Simulation summary

crystal, space group, system, functional, remark, nuclear quadrupole coupling constant of ⁸⁷Sr [MHz], N↑ − N↓ in the atom's Voronoi cell [electrons]
tetragonal SrTiO3, I4/mcm, "vacancy of O next to a vacancy of Ti, charge -1, spin 1/2, on the O site with 4 Sr and 2 Ti at a mean 2.49 Å, about C1 symmetry, nucleus: Sr with 11 O at 2.51 to 2.84 Å, 2.51 Å from the atom with the most spin", PBEsol on HSE06 geometries, this charge is never the stable one; some of the distortion may be the host's own, -36.5, -0.003